the gas-phase ligand exchange TaH(CH3)2Cl2 + BH3 → TaH2(CH3)Cl2 + BH2CH3 by transition-state theory with Eckart tunneling on PBE0-D3(BJ)//ωB97X-D3(BJ) (remark: not checked against measurements; in ωB97M-V at 300 °C it's limited by collisions, so only an upper bound; overstated, as the saddle lies below the reactants; the pair may be trapped as a complex) → common logarithm of the high-pressure limiting rate coefficient in cm³ molecule⁻¹ s⁻¹ at 100 °C -9.2, common logarithm of the high-pressure limiting rate coefficient in cm³ molecule⁻¹ s⁻¹ at 200 °C -9.2, common logarithm of the high-pressure limiting rate coefficient in cm³ molecule⁻¹ s⁻¹ at 300 °C -9.1, common logarithm of the high-pressure limiting rate coefficient in cm³ molecule⁻¹ s⁻¹ at 400 °C -9.1
the gas-phase abstraction RhCl(CO)2 + GeH3 → Rh(CO)2 + GeH3Cl by transition-state theory with Eckart tunneling on PBE0-D3(BJ)//ωB97X-D3(BJ) (remark: not checked against measurements; in ωB97M-V at 300 °C it's limited by collisions, so only an upper bound; overstated, as the saddle lies below the reactants) → common logarithm of the high-pressure limiting rate coefficient in cm³ molecule⁻¹ s⁻¹ at 100 °C -9.5, common logarithm of the high-pressure limiting rate coefficient in cm³ molecule⁻¹ s⁻¹ at 200 °C -9.5, common logarithm of the high-pressure limiting rate coefficient in cm³ molecule⁻¹ s⁻¹ at 300 °C -9.4, common logarithm of the high-pressure limiting rate coefficient in cm³ molecule⁻¹ s⁻¹ at 400 °C -9.4
gas-phase addition of HI to VOCl$_3$ to form V(OH)Cl$_3$I by transition-state theory with Eckart tunneling on CCSD(T)//ωB97X-D3(BJ) (remark: not checked against measurements; may be far slower at low pressure; its basis overbinds saddles with such heavy atoms, so the barrier is probably too low) → common logarithm of the high-pressure limiting rate coefficient in cm³ molecule⁻¹ s⁻¹ at 100 °C -29.1, common logarithm of the high-pressure limiting rate coefficient in cm³ molecule⁻¹ s⁻¹ at 200 °C -25.8, common logarithm of the high-pressure limiting rate coefficient in cm³ molecule⁻¹ s⁻¹ at 300 °C -23.6, common logarithm of the high-pressure limiting rate coefficient in cm³ molecule⁻¹ s⁻¹ at 400 °C -22.0
the gas-phase ligand exchange RuF5 + GeH4 → RuHF4 + GeH3F by transition-state theory with Eckart tunneling on PBE0-D3(BJ)//ωB97X-D3(BJ) (remark: not checked against measurements; overstated, as the saddle lies below the reactants) → common logarithm of the high-pressure limiting rate coefficient in cm³ molecule⁻¹ s⁻¹ at 100 °C -9.6, common logarithm of the high-pressure limiting rate coefficient in cm³ molecule⁻¹ s⁻¹ at 200 °C -9.7, common logarithm of the high-pressure limiting rate coefficient in cm³ molecule⁻¹ s⁻¹ at 300 °C -10.0, common logarithm of the high-pressure limiting rate coefficient in cm³ molecule⁻¹ s⁻¹ at 400 °C -10.3
protonolysis reaction In(CH$_3$)$_3$(g) + H$_2$O$_2$(g) → In(CH$_3$)$_2$(OOH)(g) + CH$_4$(g) by transition-state theory with Eckart tunneling on r²SCAN-D4//ωB97X-D3(BJ) (remark: the same calculation in ωB97M-V missed its lab check on rates) → common logarithm of the high-pressure limiting rate coefficient in cm³ molecule⁻¹ s⁻¹ at 100 °C -15.1, common logarithm of the high-pressure limiting rate coefficient in cm³ molecule⁻¹ s⁻¹ at 200 °C -14.9, common logarithm of the high-pressure limiting rate coefficient in cm³ molecule⁻¹ s⁻¹ at 300 °C -14.7, common logarithm of the high-pressure limiting rate coefficient in cm³ molecule⁻¹ s⁻¹ at 400 °C -14.6
GaF$_3$ + SiCl$_3$ → GaF$_2$ + SiCl$_3$F (abstraction, gas phase) by transition-state theory with Eckart tunneling on PBE0-D3(BJ)//ωB97X-D3(BJ) (remark: overstated, as the saddle lies below the reactants) → common logarithm of the high-pressure limiting rate coefficient in cm³ molecule⁻¹ s⁻¹ at 100 °C -10.8, common logarithm of the high-pressure limiting rate coefficient in cm³ molecule⁻¹ s⁻¹ at 200 °C -11.6, common logarithm of the high-pressure limiting rate coefficient in cm³ molecule⁻¹ s⁻¹ at 300 °C -12.1, common logarithm of the high-pressure limiting rate coefficient in cm³ molecule⁻¹ s⁻¹ at 400 °C -12.4
gas-phase protolysis Pt(acac)2 + (CH3)3CNH2 → Pt((CH3)3CNH)(acac) + Hacac, Hacac: acetylacetone (enol), acac: acetylacetonate by transition-state theory with Eckart tunneling on PBE0-D3(BJ)//ωB97X-D3(BJ) (remark: the same calculation in ωB97M-V missed its lab check on rates) → common logarithm of the high-pressure limiting rate coefficient in cm³ molecule⁻¹ s⁻¹ at 100 °C -27.3, common logarithm of the high-pressure limiting rate coefficient in cm³ molecule⁻¹ s⁻¹ at 200 °C -24.4, common logarithm of the high-pressure limiting rate coefficient in cm³ molecule⁻¹ s⁻¹ at 300 °C -22.8, common logarithm of the high-pressure limiting rate coefficient in cm³ molecule⁻¹ s⁻¹ at 400 °C -21.7
the gas-phase protolysis NiCp(NO) + HCOOH → Ni(HCOO)(NO) + CpH by transition-state theory with Eckart tunneling on PW6B95-D3(BJ)//ωB97X-D3(BJ) (remark: the same calculation in ωB97M-V missed its lab check on rates; spin-contaminated; part of the path wasn't followed, so the barrier may be higher) → common logarithm of the high-pressure limiting rate coefficient in cm³ molecule⁻¹ s⁻¹ at 100 °C -24.5, common logarithm of the high-pressure limiting rate coefficient in cm³ molecule⁻¹ s⁻¹ at 200 °C -22.1, common logarithm of the high-pressure limiting rate coefficient in cm³ molecule⁻¹ s⁻¹ at 300 °C -20.5, common logarithm of the high-pressure limiting rate coefficient in cm³ molecule⁻¹ s⁻¹ at 400 °C -19.4
the gas-phase protolysis GeH3F + HF → GeH2F2 + H2 by transition-state theory with Eckart tunneling on CCSD(T)//ωB97X-D3(BJ) (remark: the same calculation in ωB97M-V missed its lab check on rates; its basis overbinds saddles with such heavy atoms, so the barrier is probably too low) → common logarithm of the high-pressure limiting rate coefficient in cm³ molecule⁻¹ s⁻¹ at 100 °C -32.1, common logarithm of the high-pressure limiting rate coefficient in cm³ molecule⁻¹ s⁻¹ at 200 °C -28.0, common logarithm of the high-pressure limiting rate coefficient in cm³ molecule⁻¹ s⁻¹ at 300 °C -25.3, common logarithm of the high-pressure limiting rate coefficient in cm³ molecule⁻¹ s⁻¹ at 400 °C -23.3
SiH$_3$I + BH$_3$ → SiH$_4$ + BH$_2$I (gas-phase ligand exchange) by transition-state theory with Eckart tunneling on PBE0-D3(BJ)//ωB97X-D3(BJ) (remark: not checked against measurements) → common logarithm of the high-pressure limiting rate coefficient in cm³ molecule⁻¹ s⁻¹ at 100 °C -16.5, common logarithm of the high-pressure limiting rate coefficient in cm³ molecule⁻¹ s⁻¹ at 200 °C -15.7, common logarithm of the high-pressure limiting rate coefficient in cm³ molecule⁻¹ s⁻¹ at 300 °C -15.2, common logarithm of the high-pressure limiting rate coefficient in cm³ molecule⁻¹ s⁻¹ at 400 °C -14.8
gas-phase oxidative addition Rh(C$_2$H$_4$)(acac) + H$_2$S → RhH(C$_2$H$_4$)(acac)(SH), acac: acetylacetonate by transition-state theory with Eckart tunneling on PW6B95-D3(BJ)//ωB97X-D3(BJ) (remark: the same calculation in ωB97M-V missed its lab check on rates; in ωB97M-V at 300 °C it's limited by collisions, so only an upper bound; overstated, as the saddle lies below the reactants; may be far slower at low pressure) → common logarithm of the high-pressure limiting rate coefficient in cm³ molecule⁻¹ s⁻¹ at 100 °C -9.4, common logarithm of the high-pressure limiting rate coefficient in cm³ molecule⁻¹ s⁻¹ at 200 °C -9.3, common logarithm of the high-pressure limiting rate coefficient in cm³ molecule⁻¹ s⁻¹ at 300 °C -9.3, common logarithm of the high-pressure limiting rate coefficient in cm³ molecule⁻¹ s⁻¹ at 400 °C -9.3
gas-phase reaction Si(CH3)3(NHSi(CH3)3) + Si(NH2)(OSiH3)3 → Si(CH3)3(NH2) + Si(CH3)3(NHSi(OSiH3)3), second reactant: a molecular model of an amino group on oxide; surface modeled: silicon oxynitride by transition-state theory with Eckart tunneling on PW6B95-D3(BJ)//ωB97X-D3(BJ) (remark: not checked against measurements) → common logarithm of the high-pressure limiting rate coefficient in cm³ molecule⁻¹ s⁻¹ at 100 °C -32.5, common logarithm of the high-pressure limiting rate coefficient in cm³ molecule⁻¹ s⁻¹ at 200 °C -29.9, common logarithm of the high-pressure limiting rate coefficient in cm³ molecule⁻¹ s⁻¹ at 300 °C -28.2, common logarithm of the high-pressure limiting rate coefficient in cm³ molecule⁻¹ s⁻¹ at 400 °C -26.9
the gas-phase abstraction Cu(P(CH3)3)Cp + Cl → Cu(P(CH2)(CH3)2)Cp + HCl by transition-state theory with Eckart tunneling on ωB97M-V//ωB97X-D3(BJ) (remark: not checked against measurements; overstated, as the saddle lies below the reactants; the pair may be trapped as a complex) → common logarithm of the high-pressure limiting rate coefficient in cm³ molecule⁻¹ s⁻¹ at 100 °C -9.8, common logarithm of the high-pressure limiting rate coefficient in cm³ molecule⁻¹ s⁻¹ at 200 °C -10.2, common logarithm of the high-pressure limiting rate coefficient in cm³ molecule⁻¹ s⁻¹ at 300 °C -10.4, common logarithm of the high-pressure limiting rate coefficient in cm³ molecule⁻¹ s⁻¹ at 400 °C -10.6
Sn(CH$_3$)$_4$ + SiH$_2$Cl$_2$ → Sn(CH$_3$)$_3$Cl + SiH$_2$ClCH$_3$ (gas-phase ligand exchange) by transition-state theory with Eckart tunneling on PBE0-D3(BJ)//ωB97X-D3(BJ) (remark: not checked against measurements; part of the path wasn't followed, so the barrier may be higher) → common logarithm of the high-pressure limiting rate coefficient in cm³ molecule⁻¹ s⁻¹ at 100 °C -35.1, common logarithm of the high-pressure limiting rate coefficient in cm³ molecule⁻¹ s⁻¹ at 200 °C -30.8, common logarithm of the high-pressure limiting rate coefficient in cm³ molecule⁻¹ s⁻¹ at 300 °C -28.0, common logarithm of the high-pressure limiting rate coefficient in cm³ molecule⁻¹ s⁻¹ at 400 °C -26.0
protonolysis reaction W(NH$_2$)$_2$Cl$_4$(g) + NH$_3$(g) → W(NH$_2$)$_3$Cl$_3$(g) + HCl(g) by transition-state theory with Eckart tunneling on r²SCAN-D4//ωB97X-D3(BJ) (remark: the same calculation in ωB97M-V missed its lab check on rates) → common logarithm of the high-pressure limiting rate coefficient in cm³ molecule⁻¹ s⁻¹ at 100 °C -17.2, common logarithm of the high-pressure limiting rate coefficient in cm³ molecule⁻¹ s⁻¹ at 200 °C -16.5, common logarithm of the high-pressure limiting rate coefficient in cm³ molecule⁻¹ s⁻¹ at 300 °C -16.0, common logarithm of the high-pressure limiting rate coefficient in cm³ molecule⁻¹ s⁻¹ at 400 °C -15.6
protonolysis reaction TaBr$_2$Cl$_3$(g) + HCl(g) → TaBrCl$_4$(g) + HBr(g) by transition-state theory with Eckart tunneling on r²SCAN-D4//ωB97X-D3(BJ) (remark: the same calculation in ωB97M-V missed its lab check on rates) → common logarithm of the high-pressure limiting rate coefficient in cm³ molecule⁻¹ s⁻¹ at 100 °C -14.4, common logarithm of the high-pressure limiting rate coefficient in cm³ molecule⁻¹ s⁻¹ at 200 °C -14.2, common logarithm of the high-pressure limiting rate coefficient in cm³ molecule⁻¹ s⁻¹ at 300 °C -14.0, common logarithm of the high-pressure limiting rate coefficient in cm³ molecule⁻¹ s⁻¹ at 400 °C -13.8
SnH$_2$Cl$_2$ + AlH$_3$ → SnH$_3$Cl + AlH$_2$Cl (gas-phase ligand exchange) by transition-state theory with Eckart tunneling on PBE0-D3(BJ)//ωB97X-D3(BJ) (remark: not checked against measurements; part of the path wasn't followed, so the barrier may be higher; overstated, as the saddle lies below the reactants) → common logarithm of the high-pressure limiting rate coefficient in cm³ molecule⁻¹ s⁻¹ at 100 °C -9.4, common logarithm of the high-pressure limiting rate coefficient in cm³ molecule⁻¹ s⁻¹ at 200 °C -9.3, common logarithm of the high-pressure limiting rate coefficient in cm³ molecule⁻¹ s⁻¹ at 300 °C -9.3, common logarithm of the high-pressure limiting rate coefficient in cm³ molecule⁻¹ s⁻¹ at 400 °C -9.5
gas-phase oxidative addition CuCp + SiH2Cl2 → CuH(SiHCl2)Cp by transition-state theory with Eckart tunneling on ωB97M-V//ωB97X-D3(BJ) (remark: this method missed its lab check on rates; part of the path wasn't followed, so the barrier may be higher; needs a change of spin, so may be far slower; may be far slower at low pressure; a path in another spin may be far faster) → log10 of the triplet-channel high-pressure limiting rate coefficient in cm³ molecule⁻¹ s⁻¹ at 100 °C -38.2, log10 of the triplet-channel high-pressure limiting rate coefficient in cm³ molecule⁻¹ s⁻¹ at 200 °C -32.9, log10 of the triplet-channel high-pressure limiting rate coefficient in cm³ molecule⁻¹ s⁻¹ at 300 °C -29.4, log10 of the triplet-channel high-pressure limiting rate coefficient in cm³ molecule⁻¹ s⁻¹ at 400 °C -26.9
gas-phase reaction MoH2Cp2 + C6H5OH → MoH2(OC6H5)Cp + CpH, second reactant: a molecular model of a phenolic hydroxyl; surface modeled: an oxidised carbon mask, or a resist by transition-state theory with Eckart tunneling on r²SCAN-D4//ωB97X-D3(BJ) (remark: not checked against measurements; part of the path wasn't followed, so the barrier may be higher) → common logarithm of the high-pressure limiting rate coefficient in cm³ molecule⁻¹ s⁻¹ at 100 °C -34.1, common logarithm of the high-pressure limiting rate coefficient in cm³ molecule⁻¹ s⁻¹ at 200 °C -30.2, common logarithm of the high-pressure limiting rate coefficient in cm³ molecule⁻¹ s⁻¹ at 300 °C -27.6, common logarithm of the high-pressure limiting rate coefficient in cm³ molecule⁻¹ s⁻¹ at 400 °C -25.8
the gas-phase silylation MoF5 + SiHCl3 → Mo(SiCl3)F4 + HF by transition-state theory with Eckart tunneling on ωB97M-V//ωB97X-D3(BJ) (ωB97X-V for some structures) (remark: not checked against measurements) → common logarithm of the high-pressure limiting rate coefficient in cm³ molecule⁻¹ s⁻¹ at 100 °C -36.9, common logarithm of the high-pressure limiting rate coefficient in cm³ molecule⁻¹ s⁻¹ at 200 °C -32.4, common logarithm of the high-pressure limiting rate coefficient in cm³ molecule⁻¹ s⁻¹ at 300 °C -29.4, common logarithm of the high-pressure limiting rate coefficient in cm³ molecule⁻¹ s⁻¹ at 400 °C -27.2
Rh(CH$_2$CHCH$_2$)(CO)$_2$ + SiH$_4$ → RhH(CH$_2$CHCH$_2$)(SiH$_3$)(CO)$_2$ (gas phase, oxidative addition) by transition-state theory with Eckart tunneling on r²SCAN-D4//ωB97X-D3(BJ) (remark: the same calculation in ωB97M-V missed its lab check on rates; a lower saddle may exist; part of the path wasn't followed, so the barrier may be higher; may be far slower at low pressure) → common logarithm of the high-pressure limiting rate coefficient in cm³ molecule⁻¹ s⁻¹ at 100 °C -14.0, common logarithm of the high-pressure limiting rate coefficient in cm³ molecule⁻¹ s⁻¹ at 200 °C -13.9, common logarithm of the high-pressure limiting rate coefficient in cm³ molecule⁻¹ s⁻¹ at 300 °C -13.8, common logarithm of the high-pressure limiting rate coefficient in cm³ molecule⁻¹ s⁻¹ at 400 °C -13.7
the gas-phase protolysis MoF6 + CH3C(O)OH → Mo(CH3C(O)O)F5 + HF by transition-state theory with Eckart tunneling on PW6B95-D3(BJ)//ωB97X-D3(BJ) (remark: the same calculation in ωB97M-V missed its lab check on rates) → common logarithm of the high-pressure limiting rate coefficient in cm³ molecule⁻¹ s⁻¹ at 100 °C -19.0, common logarithm of the high-pressure limiting rate coefficient in cm³ molecule⁻¹ s⁻¹ at 200 °C -18.0, common logarithm of the high-pressure limiting rate coefficient in cm³ molecule⁻¹ s⁻¹ at 300 °C -17.3, common logarithm of the high-pressure limiting rate coefficient in cm³ molecule⁻¹ s⁻¹ at 400 °C -16.8
protonolysis reaction PtF$_6$(g) + CH$_3$CH$_2$OH(g) → Pt(CH$_3$CH$_2$O)F$_5$(g) + HF(g) by transition-state theory with Eckart tunneling on PBE0-D3(BJ)//ωB97X-D3(BJ) (remark: the same calculation in ωB97M-V missed its lab check on rates; in ωB97M-V at 300 °C it's limited by collisions, so only an upper bound; overstated, as the saddle lies below the reactants; strong spin-orbit coupling is left out) → common logarithm of the high-pressure limiting rate coefficient in cm³ molecule⁻¹ s⁻¹ at 100 °C -9.5, common logarithm of the high-pressure limiting rate coefficient in cm³ molecule⁻¹ s⁻¹ at 200 °C -9.7, common logarithm of the high-pressure limiting rate coefficient in cm³ molecule⁻¹ s⁻¹ at 300 °C -10.0, common logarithm of the high-pressure limiting rate coefficient in cm³ molecule⁻¹ s⁻¹ at 400 °C -10.3
gas-phase oxygen transfer Ir(C2H4)(acac) + N2O → IrO(C2H4)(acac) + N2, acac: acetylacetonate by transition-state theory with Eckart tunneling on PBE0-D3(BJ)//ωB97X-D3(BJ) (remark: the same calculation in ωB97M-V missed its lab check on rates; spin-contaminated; needs a change of spin, so may be far slower; strong spin-orbit coupling is left out; a far lower saddle may exist) → log10 of the high-pressure-limit rate constant (cm³ molecule⁻¹ s⁻¹) for the singlet pathway at 100 °C -12.5, log10 of the high-pressure-limit rate constant (cm³ molecule⁻¹ s⁻¹) for the singlet pathway at 200 °C -12.7, log10 of the high-pressure-limit rate constant (cm³ molecule⁻¹ s⁻¹) for the singlet pathway at 300 °C -12.9, log10 of the high-pressure-limit rate constant (cm³ molecule⁻¹ s⁻¹) for the singlet pathway at 400 °C -12.9
SiBr(CH$_3$)$_3$ + Al(CH$_3$)$_3$ → Si(CH$_3$)$_4$ + Al(CH$_3$)$_2$Br (gas-phase ligand exchange) by transition-state theory with Eckart tunneling on ωB97M-V//ωB97X-D3(BJ) (remark: not checked against measurements) → common logarithm of the high-pressure limiting rate coefficient in cm³ molecule⁻¹ s⁻¹ at 100 °C -28.6, common logarithm of the high-pressure limiting rate coefficient in cm³ molecule⁻¹ s⁻¹ at 200 °C -25.8, common logarithm of the high-pressure limiting rate coefficient in cm³ molecule⁻¹ s⁻¹ at 300 °C -23.9, common logarithm of the high-pressure limiting rate coefficient in cm³ molecule⁻¹ s⁻¹ at 400 °C -22.6
gas-phase silylation WH2Cp2 + Si2Cl6 → WH(SiCl3)Cp2 + SiHCl3 by transition-state theory with Eckart tunneling on ωB97M-V//ωB97X-D3(BJ) (remark: not checked against measurements; part of the path wasn't followed, so the barrier may be higher) → common logarithm of the high-pressure limiting rate coefficient in cm³ molecule⁻¹ s⁻¹ at 100 °C -27.0, common logarithm of the high-pressure limiting rate coefficient in cm³ molecule⁻¹ s⁻¹ at 200 °C -24.7, common logarithm of the high-pressure limiting rate coefficient in cm³ molecule⁻¹ s⁻¹ at 300 °C -23.2, common logarithm of the high-pressure limiting rate coefficient in cm³ molecule⁻¹ s⁻¹ at 400 °C -22.1
the gas-phase abstraction Pt(CH3)2(cod) + O → Pt(CH2)(CH3)(cod) + OH, cod: 1,5-cyclooctadiene by transition-state theory with Eckart tunneling on PW6B95-D3(BJ)//ωB97X-D3(BJ) (remark: not checked against measurements) → common logarithm of the high-pressure limiting rate coefficient in cm³ molecule⁻¹ s⁻¹ at 100 °C -10.8, common logarithm of the high-pressure limiting rate coefficient in cm³ molecule⁻¹ s⁻¹ at 200 °C -11.1, common logarithm of the high-pressure limiting rate coefficient in cm³ molecule⁻¹ s⁻¹ at 300 °C -11.2, common logarithm of the high-pressure limiting rate coefficient in cm³ molecule⁻¹ s⁻¹ at 400 °C -11.3
the gas-phase oxidative addition Rh(acac)(cod) + CH3OH → RhH(CH3O)(acac)(cod), acac: acetylacetonate, cod: 1,5-cyclooctadiene by transition-state theory with Eckart tunneling on PBE0-D3(BJ)//ωB97X-D3(BJ) (remark: the same calculation in ωB97M-V missed its lab check on rates; may be far slower at low pressure) → common logarithm of the high-pressure limiting rate coefficient in cm³ molecule⁻¹ s⁻¹ at 100 °C -37.4, common logarithm of the high-pressure limiting rate coefficient in cm³ molecule⁻¹ s⁻¹ at 200 °C -32.6, common logarithm of the high-pressure limiting rate coefficient in cm³ molecule⁻¹ s⁻¹ at 300 °C -29.5, common logarithm of the high-pressure limiting rate coefficient in cm³ molecule⁻¹ s⁻¹ at 400 °C -27.3
the gas-phase protolysis Ti(CH3)2Cp2 + HCl → Ti(CH3)Cp2Cl + CH4 by transition-state theory with Eckart tunneling on ωB97M-V//ωB97X-D3(BJ) (remark: this method missed its lab check on rates) → common logarithm of the high-pressure limiting rate coefficient in cm³ molecule⁻¹ s⁻¹ at 100 °C -16.6, common logarithm of the high-pressure limiting rate coefficient in cm³ molecule⁻¹ s⁻¹ at 200 °C -16.1, common logarithm of the high-pressure limiting rate coefficient in cm³ molecule⁻¹ s⁻¹ at 300 °C -15.8, common logarithm of the high-pressure limiting rate coefficient in cm³ molecule⁻¹ s⁻¹ at 400 °C -15.5
WO(CH$_3$)$_3$Cl + Al(CH$_3$)$_3$ → WO(CH$_3$)$_4$ + Al(CH$_3$)$_2$Cl (gas-phase ligand exchange) by transition-state theory with Eckart tunneling on PW6B95-D3(BJ)//ωB97X-D3(BJ) (remark: not checked against measurements; overstated, as the saddle lies below the reactants) → common logarithm of the high-pressure limiting rate coefficient in cm³ molecule⁻¹ s⁻¹ at 100 °C -11.2, common logarithm of the high-pressure limiting rate coefficient in cm³ molecule⁻¹ s⁻¹ at 200 °C -12.3, common logarithm of the high-pressure limiting rate coefficient in cm³ molecule⁻¹ s⁻¹ at 300 °C -13.0, common logarithm of the high-pressure limiting rate coefficient in cm³ molecule⁻¹ s⁻¹ at 400 °C -13.5
SnCl$_2$ + SiH$_2$I$_2$ → SnClI + SiH$_2$ClI (gas-phase ligand exchange) by transition-state theory with Eckart tunneling on PBE0-D3(BJ)//ωB97X-D3(BJ) (remark: not checked against measurements) → common logarithm of the high-pressure limiting rate coefficient in cm³ molecule⁻¹ s⁻¹ at 100 °C -19.0, common logarithm of the high-pressure limiting rate coefficient in cm³ molecule⁻¹ s⁻¹ at 200 °C -18.2, common logarithm of the high-pressure limiting rate coefficient in cm³ molecule⁻¹ s⁻¹ at 300 °C -17.7, common logarithm of the high-pressure limiting rate coefficient in cm³ molecule⁻¹ s⁻¹ at 400 °C -17.3
the gas-phase ligand exchange SiCl3CH3 + Al(CH3)3 → SiCl2(CH3)2 + Al(CH3)2Cl by transition-state theory with Eckart tunneling on PBE0-D3(BJ)//ωB97X-D3(BJ) (remark: not checked against measurements) → common logarithm of the high-pressure limiting rate coefficient in cm³ molecule⁻¹ s⁻¹ at 100 °C -25.8, common logarithm of the high-pressure limiting rate coefficient in cm³ molecule⁻¹ s⁻¹ at 200 °C -23.7, common logarithm of the high-pressure limiting rate coefficient in cm³ molecule⁻¹ s⁻¹ at 300 °C -22.2, common logarithm of the high-pressure limiting rate coefficient in cm³ molecule⁻¹ s⁻¹ at 400 °C -21.1